DFT results

When a Si atom (bonded to 3 Si at 2.27 to 2.37 Å; 0.0 Å from the defect's centre; 1.4 Å into the Si from the interface) at a Si dangling bond (backed by three Si, a model of the Pb1 centre) (charge +1; 1.4 Å into the Si from the interface) in a stack of SiO2 on Si(001) (model 3) is calculated with HSE (remark: one small model of the interface), the ground-state IAO charge of Si is 0.14 e.
When a Si atom (bonded to 5 O at 1.61 to 1.82 Å; 0.3 Å into the amorphous HfO2 from the SiO2/HfO2 interface nearest the channel's lower face) in a stack of Si(001)-supported HfO₂/SiO₂ containing La dopants is calculated with HSE (remark: one small model of the interface), the ground-state IAO charge of Si is 1.71 e.
When an added Si atom (bonded to 4 Si at 2.17 to 2.24 Å; 1.1 Å into the 4H-SiC from the interface at the Si face (0001) of 4H-SiC) at Si on C's site (charge 0; 1.1 Å into the 4H-SiC from the interface at the Si face (0001) of 4H-SiC) in a stack of SiO₂/4H-SiC stack with (0001) and (000-1) interfaces is calculated with HSE (remark: one small model of the interface), the ground-state IAO charge of Si is -0.32 e.
When a Si atom (bonded to 4 N at 1.67 to 1.90 Å; 3.3 Å from the defect's centre; 0.4 Å into the amorphous Si3N4 from the interface at the N face (000-1) of Al0.25Ga0.75N) at an N vacancy (charge +1; 1.4 Å into the amorphous Si3N4 from the interface at the N face (000-1) of Al0.25Ga0.75N) in a stack of Si3N4 on the polar faces of Al0.25Ga0.75N is calculated with HSE (remark: one small model of the interface; atoms move off their sites), the ground-state IAO charge of Si is 1.48 e.